Calculated properties

| Formula | Symmetry | Case | Functional | Remark | Result |
|---|---|---|---|---|---|
| dried amorphous SiO2 surface with strained, exposed Si and a free OH density of 1.4 nm⁻² | - | surface Si atom (bonded to 3 O, and to C of the adsorbate; 1.3 Å below the adsorbate-free surface's top heavy atom) beside reacted CF2 (inserted into a surface Si-O bond), adsorption density 0.69 nm⁻² | r2SCAN on r2SCAN+rVV10 geometries | one small patch, and a learned potential made the glass; the surface is metastable, as it has a lower form; other products may be lower | ground-state Bader charge of Si 3.09 e; atoms-in-molecules (AIM) charge on Si with the core vacancy present and its charge counted 2.92 e |
| 4H-silicon carbide | - | vacancy–nitrogen defect pair (Vac(C)–N(C)), 4H, q = +1, sites: C (4 Si at 1.89 Å) and C (4 Si at 1.88–1.90 Å) | r2SCAN | - | q_Bader(Si) for one atom 1.0 Å from the defect center 1.86 e; q_Bader(Si) for one atom 2.3 Å from the defect center 2.06 e; q_Bader(Si) for one atom 2.4 Å from the defect center 2.77 e; q_Bader(Si) for one atom 2.5 Å from the defect center 2.78 e; ⟨q_Bader⟩ over 2 C atoms at 2.5 Å from the defect centre -2.63 e; q_Bader(Si) for one atom 2.6 Å from the defect center 2.00 e |
| silicon (100) surface in the 2×1 reconstruction with one hydrogen atom bonded to each dimer atom | - | surface Si atom (bonded to 3 Si, and to Si of the adsorbate; level with the adsorbate-free surface's top heavy atom) beside the adsorbed product of the step Si-H* + SiH2(NEt2)2 → Si-SiH2(NEt2)* + HNEt2, adsorption density 0.85 nm⁻² | r2SCAN on r2SCAN+rVV10 geometries | the product may have lower forms | ground-state Bader charge of Si -0.04 e; atoms-in-molecules (AIM) charge on Si with the core vacancy present and its charge counted -1.48 e |
| β-silicon nitride | - | antimony on the nitrogen site, charge q = +2, host site N (CN 3, d(N–Si) = 1.73 Å) | r2SCAN | - | ⟨q_Bader⟩ over 3 Si atoms at 3.6 Å from the defect centre 3.08 e |
| clean Si-Co-Si trilayer-terminated CoSi2(111) | - | Si atom (in H7NSi3; bonded to 3 H and N) of reacted trisilylamine (split into H7NSi3 (on Co and Si), H (on Co) and H (on Co and Si)), adsorption density 0.91 nm⁻² | r2SCAN on r2SCAN+rVV10 geometries | other products may be lower | ground-state Bader charge of Si 2.71 e; atoms-in-molecules (AIM) charge on Si with the core vacancy present and its charge counted 1.95 e; change in adsorbate Bader electron population from the ground state to the core-hole state (overestimates electron transfer) 0.62 |
| bare monoclinic HfO2(-111) | - | Si atom (in C4H12NSi; bonded to 2 H and N, and to O of the surface) of reacted SiH2(NHtBu)2 (split into C4H12NSi (on Hf and O) and C4H10N (on Hf)), coverage 0.76 per nm² | r2SCAN on r2SCAN+rVV10 geometries | other products may be lower | ground-state Bader charge of Si 2.88 e; atoms-in-molecules (AIM) charge on Si with the core vacancy present and its charge counted 2.47 e; change in adsorbate Bader electron population from the ground state to the core-hole state (overestimates electron transfer) 0.30 |
| bare Pnma-NiSi(010) (shortest cell edge along b) | - | surface Si atom (bonded to 4 Ni and Si, and to Cl of the adsorbate; level with the adsorbate-free surface's top heavy atom; one of 3 alike) beside reacted GeCl4 (split into Cl3Ge (on Ni and Si) and Cl (on Si)), adsorption density 0.89 nm⁻² | r2SCAN on r2SCAN+rVV10 geometries | the thin slab distorts; the surface is metastable, as it has a lower form; other products may be lower | ground-state Bader charge of Si 0.75 e; atoms-in-molecules (AIM) charge on Si with the core vacancy present and its charge counted -0.02 e; peak-to-peak variation of the initial-state silicon 2p3/2 shift among like atoms 0.07 eV |
| Si2N2O | Cmc21 | vacancy of O, charge -2 | r2SCAN | the vacancy's electrons may be shared out unevenly | q_Bader(Si) for one atom 3.0 Å from the defect center 2.72 e; q_Bader(Si) for one atom 3.3 Å from the defect center 3.10 e; q_Bader(O) for one atom 3.4 Å from the defect center -1.64 e; q_Bader(N) for one atom 3.6 Å from the defect center -2.32 e; ⟨q_Bader⟩ over 3 Si atoms at 3.6 Å from the defect centre 3.12 e; q_Bader(O) for one atom 3.6 Å from the defect center -1.66 e |